First-principles data

| crystal | symmetry | case | theory | remark | result |
|---|---|---|---|---|---|
| reaction Ru(Me-amd)2(CO)2* → Ru(CH3NC(CH3)NCH2)(Me-amd)(CO)2* + H* on Ru(0001) | - | Me-amd: N,N'-dimethylacetamidinate | optB88-vdW//rev-vdW-DF2 | this method puts whole depositions too far uphill | energy change of the surface reaction, each species adsorbed on its own -0.40 eV |
| amorphous Ga-Zn mixed oxide with a molar Ga-to-Zn ratio of 1:1 | - | O atom (bonded to 2 Ga and 1 Zn at 1.83 to 1.97 Å), no defects, quench #5 | LAK on r2SCAN geometries | such values missed their lab check; a learned potential made the glass | ¹⁷O NMR quadrupolar coupling parameter C_Q 4.88 MHz |
| diamond (Fd-3m) with Sb on 0.781% of the C sites (1.4×10²¹ cm⁻³) | - | periodic array of neutral dopants, at the undoped r2SCAN lattice, no spin-orbit coupling | r²SCAN | not checked against measurements | shift of the valence band maximum on doping, referenced to the host atomic cores 0.068 eV; Bloch character retained by the valence band edge 93 %; VBM weight on Sb 4.4 %; ΔE_CBM (doped minus undoped, host cores aligned) -0.114 eV; spectral weight retained by the conduction band edge 96 %; proportion of the CBM wavefunction residing on Sb 7.4 % |
| hydroxylated m-HfO2(-111) with terminal and bridging OH coverages of 2.3 and 2.3 nm⁻² | - | N atom (in C6H18N3Sn; bonded to 2 C and Sn) of the adsorbed product of the step O-H* + Sn(NMe2)4 → O-Sn(NMe2)3* + HNMe2, coverage 0.76 × 10¹⁴ cm⁻² | HSE06 ΔSCF on r2SCAN+rVV10 geometries | not checked against measurements; the product may have lower forms | nitrogen 1s binding energy minus that of nitrogen bonded to 2 carbon atoms and one tin atom in gaseous Sn(NMe2)4 -0.43 eV |
| O vacancy near the interface of SiO2 on polar Al0.25Ga0.75N surfaces | - | 4.7 Å inside the a-SiO2 layer, measured from interface 2 with the N-face (000-1) of Al0.25Ga0.75N, site bonded to 2 Si atoms, with the Fermi level at the Al0.25Ga0.75N VBM and the O2 molecule as the chemical-potential reference | HISS | one site in one model; not checked against measurements | formation energy, charge state 0 5.62 eV |
| substitutional Sb_Si at the coincidence-site interface of C54-structure TiSi2(001) with TiN(111) terminated by Ti | - | 1.38 nm² per solute atom, 7:19 coincidence of surface unit cells, 4.2° in-plane rotation, strain in TiN of -3.1% and -3.6%, a-axis shortest and c-axis longest | PBEsol | not checked against measurements; an idealized interface, with no sites tried inside the TiN; the host has moments that may be an artifact; the interface was relaxed in a higher electronic state | segregation energy at the most stable site, relative to a substitutional site in bulk TiSi2 (negative = favorable segregation) -0.52 eV |
| Ga vacancy near the interface of an Al2O3 layer on an In0.5Ga0.5As(110) substrate | - | site 1.0 Å inside In0.5Ga0.5As from interface 1, where the upper (110) face of In0.5Ga0.5As meets Al2O3, with 3 As and 1 O nearest neighbours | HSE06 | one site in one model; the defect moves or rebonds away from this site | total spin magnetic moment (q = +1) 0.00 μ_B; minimum As–As distance across the vacancy (q = +1) 2.47 angstrom |
| the reaction RhH(CO)4* → Rh(CO)4* + H* on Rh(111) precovered with 6.0 CO per nm² | - | 1.01 nm² cell | rev-vdW-DF2 | this method puts whole depositions too far uphill; a ligand is bound by another atom than usual; an adsorbed state may be short-lived; it may split as it lands; the layer rearranges into a higher form than its reference, and a lower one may exist | energy change of the surface reaction, each species adsorbed on its own -0.79 eV |
| HF-induced splitting of SiF3-NHSi(CH3)3 (SiCN model cluster) at its Si–N bond under aqueous conditions | - | 3 extra explicit H2O, [etchant] = 1 M, associative pathway | r2SCAN-D4/SMD//B3LYP-D4 | this method missed its lab check; ωB97M-V's Si-N barriers are far below those from measured etch rates | free energy of activation ΔG_act (25 °C, max. rise from reactants or any prior minimum) 62.1 kJ/mol; log10 of the pseudo-first-order Eyring rate constant per bond in s⁻¹ at 25 °C and 1 mol/L etchant 1.9 |
| Pd2Si | P-62m | Ta migration by the vacancy mechanism, on Pd's site, paired with a vacancy of Pd, rich limits set by the pure elements or spontaneous vacancies, ignoring other compounds | optB86b-vdW on r2SCAN geometries | the same calculation in r2SCAN missed its lab check; diffusion in real samples may be far faster | diffusion activation energy at the equilibrium vacancy concentration under Pd-rich conditions 3.06 eV; diffusion activation energy at the equilibrium vacancy concentration under Si-rich conditions 2.05 eV |
| antipolar orthorhombic (Pbca) Hf0.5Zr0.5O2 with Y on 6.25% of the cation sites and P on 6.25% of the cation sites | - | stress-free, one quasi-random Hf14Zr14Y2P2O64 cell | LDA | not checked against measurements | ΔE vs. Pca2_1 15.7 meV per formula unit |
| N on O's site near the interface of amorphous Al2O3 on amorphous InGaZnO4 | - | 0.6 Å into the amorphous InGaZnO4 from interface 2, at a site bonded to 1 Al + 1 Ga + 1 In, Fermi level at the VBM of amorphous InGaZnO4, against N2 molecules and O2 molecules | HISS | one site in one model; includes a wider rearrangement of the stack; not converged with the cell's size; an unsure charge correction; not checked against measurements | formation energy, charge state +3 -1.14 eV; formation energy, charge state +2 0.95 eV |
| substrate-free (0001) slab of 4 cation planes cut from hexagonal La2O3 (space group P-3m1) | - | Cl-substituted ending, 1 times 2 Cl in place of one O, per face per 53 Å² cell, 2×2, hkl relative to a 3.9 Å × 3.9 Å × 6.1 Å cell | r2SCAN+rVV10 | not checked against measurements; the film left that phase as it relaxed, and what it became depends on the search | mean cation q_Bader (cation layer 1 from the surface, two-face average) 2.08 e; mean cation q_Bader (cation layer 2 from the surface, two-face average) 2.07 e |
| 4H-SiC | P63mc | Re on Si's site, 4H polytype, charge +1, spin 1, on the quasi-cubic site of Si, about C3v symmetry, nucleus: Re with 4 C at 1.97 to 1.99 Å, part of the defect and with the most spin | PBEsol on HSE06 geometries | - | net unpaired spin inside the atomic Voronoi polyhedron 1.247 electrons |
| the gas-phase protolysis Sc(Me-amd)Cp2 + HCOOH → Sc(HCOO)Cp2 + HMe-amd | - | HMe-amd: N,N'-dimethylacetamidine, Me-amd: N,N'-dimethylacetamidinate | ωB97X-D3(BJ) | - | 298 K reaction entropy at 1 bar -0.2 J/(mol K); change in zero-point energy on reaction 4.7 kJ/mol |
| α-cristobalite SiO2(101) slab with 4.9 single Si–OH groups per square nanometer of surface | - | reaction O-H* + WCl6 → O-WCl5* + HCl (first ligand exchange), A_cell = 1.63 nm² | rev-vdW-DF2//r2SCAN+rVV10 | r2SCAN+rVV10 missed its lab check on barriers; a lower path may exist | Ea (from the adsorbed state) 0.84 eV; ΔETS (vs. separated reactants) 0.37 eV; E(TS) − E(adsorbed products) 1.09 eV; overall barrier height including desorption, max(Ej − Ei) over all states i and later states j 0.84 eV |
| HF-induced splitting of SiF3-N(CH3)2 (SiCN model cluster) at its Si–N bond under aqueous conditions | - | 3 extra explicit H2O, [etchant] = 1 M, associative pathway | ωB97M-V/SMD//B3LYP-D4 | this method missed its lab check; no saddle was found, so a constrained structure stands in for it | electronic energy of the fourth transition structure (breaking of the Si–N bond) measured from the reactants at infinite separation -83.9 kJ/mol |
| amorphous In-Zn mixed oxide with a molar In-to-Zn ratio of 1:3 | - | O atom (bonded to 4 Zn; 2.54 Å from the defect) at an O vacancy with one H 3.7 Å away (charge -1; as H on metal; the missing O was bonded to 4 Zn; the metals nearest to the vacant site are Zn at 1.3 Å, Zn at 1.7 Å, Zn at 1.7 Å, Zn at 2.8 Å and In at 3.3 Å) | HSE06 on r2SCAN geometries | such values missed their lab check; a learned potential made the glass; it may ionize in a larger cell; metals trap two of the electrons, and in HSE06 such forms are almost never as stable as charge +1; includes a lasting rearrangement of the glass | ¹⁷O NMR quadrupolar coupling parameter C_Q -1.73 MHz |
| corundum (Al2O3) | - | substitutional fluorine impurity at the oxygen site adjacent to a substitutional germanium impurity at the aluminum site, charge -1, spin 1/2, about C1 symmetry, nucleus: O with 3 Al at 1.77 to 1.87 Å, 2.72 Å from the atom with the most spin | PBEsol on HSE06 geometries | this charge is never the stable one | isotropic ¹⁷O HFCC -37.9 MHz; A_dip(¹⁷O) (A∥ = A_iso + 2A_dip) -5.06 MHz; CQ(¹⁷O) 3.16 MHz; net unpaired spin inside the atomic Voronoi polyhedron 0.046 electrons |
| NH2/NH-terminated amorphous Si3N4 (4.3 NH2/nm², 4.3 NH/nm²) | - | band of the rock of NH2 bonded to Si (mixed with the motion of the slab's own bonds; Si-N stretch of NH2 bonded to Si; the lower in wavenumber of 2 such; 4 modes per cell) at the reacting site before the step N-H* + HfCl4 → N-HfCl3* + HCl, 1.2 nm² per periodic cell | PBEsol | such values missed their lab check in r2SCAN+rVV10; one small patch, and a learned potential made the glass | intensity-weighted band center in the harmonic approximation 849 1/cm |
| bare Al(111) | - | C atom (in C12H10Co2O6; bonded to C, O and Co, and to Al of the surface; one of 2 alike) of reacted dicobalt hexacarbonyl tert-butylacetylene (rearranged), coverage 0.91 per nm² | r2SCAN on r2SCAN+rVV10 geometries | other products may be lower | Bader charge on C in the ground state 0.04 e; Bader charge on core-ionised C, counting the hole's positive charge -0.82 e; extra electrons in the adsorbate's Bader volumes with the core hole relative to the ground state (overestimate of charge transfer) 0.70 |
| amorphous multicomponent oxide with In, Ga and Zn cations in a mole ratio of 3:1:1 | - | In atom (bonded to 5 O; to 6 O without the defect; 3.79 Å from the defect) at interstitial H (charge -1; as H on metal; nearest metals Zn at 1.7 Å, In at 1.8 Å, Zn at 2.8 Å, Ga at 3.1 Å and In at 3.2 Å) | r²SCAN | not checked against measurements; a learned potential made the glass; usually not the lowest form at this charge; without the cell's charged background, about 0.2 eV higher per unit of positive charge; with the core hole its sign may differ | initial-state contribution to the In 1s binding energy shift from the average over In atoms in the defect-free film 0.03 eV; initial-state In 1s core-level binding energy shift relative to the same atom in the defect-free structure -0.05 eV |
| N on freestanding ML-MoSe2 | - | coverage 0.66 per nm², reacted: SeN (with Se from the surface, on Mo) | ωB97M-V//r2SCAN+rVV10 | not checked against measurements; other products may be lower | energy change on reactive adsorption of the gas-phase molecule (negative if exothermic) -2.55 eV |
| amorphous In-Ga oxide (In:Ga = 1:1) | - | Ga atom (bonded to 4 O at 1.84 to 1.89 Å), defect-free, quenched sample 5 | LAK on r2SCAN geometries | such values missed their lab check; a learned potential made the glass | nuclear quadrupole coupling constant C_Q of ⁷¹Ga 9.1 MHz |
| periclase (MgO) | - | substitutional fluorine impurity at the oxygen site adjacent to a substitutional fluorine impurity at the oxygen site, charge +1, spin 1/2, about D2h symmetry, nucleus: O with 6 Mg at 2.09 to 2.14 Å, 2.09 Å from the atom with the most spin, mean of 4 alike | r2SCAN on HSE06 geometries | this charge is never the stable one | net unpaired spin inside the atomic Voronoi polyhedron 0.033 electrons |
| AlAs | F-43m, no. 216 | Fe_Al at the As core of the 90° Shockley partial dislocation, Burgers vector 1/6⟨112⟩, line along ⟨110⟩, glide plane (111), core structure: glide set, with the double-period reconstruction, one defect per 16.1 Å of line | r²SCAN | this method missed its lab check in Si | defect–dislocation binding energy for q = 0, positive for attraction 0.03 eV |
| Ni(dmap) adsorbed on Al-terminated NiAl(100) | - | dmap: 1-dimethylamino-2-propoxide | rev-vdW-DF2 | - | net charge of the adsorbed species by Bader analysis -2.35 e; Δφ on adsorption at 1.0 nm² per adsorbate -1.23 eV; highest-frequency harmonic mode of the adsorbate 3047 1/cm |
| alpha-quartz GeO2 | P3_121, no. 152 | substitutional silicon impurity at the germanium site, charge 0, C2 symmetry, local vibrational mode: the 7th highest of 10, in a phonon gap | r²SCAN | may lie within the host's longitudinal optical band | KE(defect Si)/KE(mode) 0.32; fractional contribution to the mode's kinetic energy from the larger contributor of 2 oxygen atoms 1.62 Å from the defect's silicon 0.20; mode kinetic energy fraction on O at 1.62 Å from the defect Si atom (lower value of 2 such neighbors) 0.19; fraction of the mode's kinetic energy on a nearby Ge atom (larger contribution of 2 such atoms) 0.09; fraction of the mode's kinetic energy on a nearby Ge atom (smaller contribution of 2 such atoms) 0.09; angle between the c axis and the displacement of the defect Si atom 88 degrees |
| TiB2 | P6/mmm, no. 191 | indium diffusing by the vacancy mechanism, Ti-site substitutional–vacancy pair, vacancy also on the Ti site | optB86b-vdW on r2SCAN geometries | the same calculation in r2SCAN missed its lab check; may not be converged with the cell's size | diffusion activation energy at constant vacancy concentration 5.35 eV |
| substitutional nitrogen impurity (N_O) in an amorphous oxide of Ga and Zn in the atomic ratio 1:5 | - | on a fourfold-coordinated O site with Zn neighbors at 1.93, 1.95, 1.95 and 2.02 Å in the defect-free host | HSE06 (relaxed in HSE06) | a learned potential made the glass; not checked against measurements, and a related check on crystals missed; one site in one model | reaction energy Er for occupying the vacant O site from ½N2 (charge state going from +2 to -1, electron chemical potential at the CBM, negative if downhill) -1.98 eV |
| cubic Y2O3 | Ia-3 | Ge on Y's site, on the Y site with 6 O neighbours at a mean 2.28 Å, net spin 0 μB at charge +1 and 1 μB at charge 0 | DD-r2SCAN | one charge is never the lowest (negative U) | mass-weighted structural difference ΔQ = (Σ mi ΔR_i²)^½ between charge states +1 and 0 5.09 amu^½ Å; largest shift in atomic position between the relaxed +1 and 0 charge states 0.93 angstrom |
| the aqueous cleavage of the Si-O bond of Si(OSiH3)(OH)2-OH (a cluster model of SiO2) by OH⁻ | - | 3 further explicit waters, etchant at 1 mol/L, associative path | PBE0-D3(BJ)/SMD//B3LYP-D4 | this method missed its lab check | G(reactant complex) − G(separated reactants) at 25 °C -19.3 kJ/mol; ΔG‡(TS1) vs. separated reactants (Si–O formation, 25 °C) 39.4 kJ/mol; ΔGIM relative to the sum of the isolated reactants (adduct intermediate, T = 25 °C) 11.6 kJ/mol; Gibbs free energy of TS2 (Si–O bond cleavage with H transfer) relative to the separated reactants at 25 °C 43.0 kJ/mol; free energy of the product complex with respect to the isolated reactants at 25 °C -19.2 kJ/mol |